First-principles data

r2SCAN+rVV10 run on TiN(111) + 1 ML O (next-layer N sites) + 1/3 ML H (on O), dimethylbis(methylcyclopentadienyl)hafnium adsorbed, 1.62 nm² cell finished: d_min(C_molecule–H_surface) = 2.14 Å, Bader net charge of the adsorbate = 0.09 e
transition-state theory on r2SCAN+rVV10 run on bare Cu(111) slab, dicarbonyl(cyclopentadienyl)cobalt adsorbed on a full inhibitor layer of acetylacetone (enol) (bound by Hacac → C5H7O2* + ½ H2; 2.7 per nm²), 1.48 nm² cell (remark: not checked against measurements; the inhibitors move aside, over an unknown barrier; with estimated vibrations) finished: Arrhenius activation energy Ea,des for desorption of the intact molecule, T = 250 °C = 0.74 eV, log10 of the frequency factor for molecular desorption in s⁻¹ at 250 °C = 17.7, log10 of the rate constant for non-dissociative desorption in s⁻¹ at 150 °C = 8.8, log10 of the rate constant for non-dissociative desorption in s⁻¹ at 250 °C = 10.6, log10 of the rate constant for non-dissociative desorption in s⁻¹ at 350 °C = 11.7
ωB97M-V//r2SCAN+rVV10 run on OH-terminated amorphous HfO2 (6.7 OH nm⁻²), reaction InCp → In* + C5H5* (InCp = (cyclopentadienyl)indium), 1.19 nm² cell (remark: r2SCAN+rVV10 missed its lab check on barriers; one patch of a glass that a learned potential made) finished: barrier height measured from the adsorbed state = 0.72 eV, ETS relative to the separated reactants = -0.23 eV
transition-state theory on optB88-vdW//r2SCAN+rVV10 run on OH-terminated amorphous SiO2 (4.1 OH nm⁻²), reaction O-H* + Mo(MeCp)(CO)2(NO) → O-Mo(CO)2(NO)* + MeCpH (Mo(MeCp)(CO)2(NO) = dicarbonyl(methylcyclopentadienyl)(nitrosyl)molybdenum) at a full inhibitor layer of bis(dimethylamino)dimethylsilane (bound by SiMe2(NMe2)2 + H* → SiC4H12N* + C2H7N; 2.1 per nm²), less one molecule per cell,, 1.45 nm² cell, gas at 10 Pa (remark: not checked against measurements; a higher saddle may lie on the way; an unconfirmed saddle; one patch of a glass that a learned potential made; the reference layer relaxed to a lower form; the slab has a lower form; with estimated vibrations) finished: Arrhenius activation energy for reaction from the adsorbed state (250 °C) = 1.70 eV, log10 of the forward rate constant from the adsorbed state (s⁻¹) at 250 °C = -4.5, log10(k_−1/s⁻¹) for the reverse step at 250 °C = 3.0, log10 of the reactive uptake coefficient at 250 °C = -13.7